DFT results

compound & symmetry & case & functional & result \\
\hline
IrPtNi2Si2 & P4mm & - & r2SCAN & min. optical phonon freq. at Γ (imag. as negative) 97.28 1/cm \\
CdHgZn2S4 & Cm & +1.5% uniaxial strain along [010], other dimensions held & PBEsol & min. optical phonon freq. at Γ (imag. as negative) 30.80 1/cm \\
Ba2SF2 & P-3m1 & - & PBEsol & min. optical phonon freq. at Γ (imag. as negative) 75.60 1/cm; ε_∞ (isotropic average) 3.431; orientation-averaged phonon thermal conductivity at 300 K 4.586 W/(m·K); κ_L (⊥ c, 300 K) 4.508 W/(m·K); c-axis lattice thermal conductivity at 300 K 4.740 W/(m·K); Tr(κ_L)/3 at 300 K with zero isotopic mass variance 4.598 W/(m·K) \\
Cd3HgSe2Te2 & P3m1 & - & r2SCAN & min. optical phonon freq. at Γ (imag. as negative) 19.72 1/cm \\